r2SCAN predicts that Sc6Ge2BiTe3 (C2/m) has a ΔHf of -1.16 eV atom⁻¹. r²SCAN+rVV10 predicts that UInCuTe3 (Cmcm) has a ΔHf of -0.59 eV atom⁻¹. r2SCAN predicts that Al2GaPd2Ba (Cmcm) has a ΔHf of -0.71 eV atom⁻¹. r2SCAN predicts that ordered Sr0.5Ca0.5Au (P4/mmm) has a ΔHf of -0.79 eV atom⁻¹.